First-principles data

| compound | space group | system | method | remark | result |
|---|---|---|---|---|---|
| BaAu$_{2}$AlSn | P4/nmm | - | r2SCAN | doubtful: the k-mesh, or the interpolation on it, may be too coarse | lattice parameter a 4.712 Å; c lattice constant 11.00 Å |
| Ti$_{6}$O | Cmmm | - | r2SCAN | - | lattice parameter a 4.465 Å; b 8.181 Å; c lattice constant 5.752 Å; density 4.793 g/cm³; average nearest-neighbor distance ⟨d$_{NN}$⟩ 2.189 Å; shortest interatomic contact 2.043 Å |
| Y$_{2}$BiSbO$_{8}$ | Cmmm | - | HSE06 | - | lattice parameter a 6.890 Å; b 7.214 Å; c lattice constant 6.617 Å; density 6.428 g/cm³; average nearest-neighbor distance ⟨d$_{NN}$⟩ 2.040 Å; shortest interatomic contact 1.941 Å |
| MgAu6Ag | P-6m2 | Cd substituting for Au (site 2 of 2), 1 in 18 | r2SCAN | - | lattice parameter a 5.809 Å; c lattice constant 4.793 Å; average distance from the impurity site to the 12 nearest atoms 2.930 Å; change in average atomic volume 0.566 % |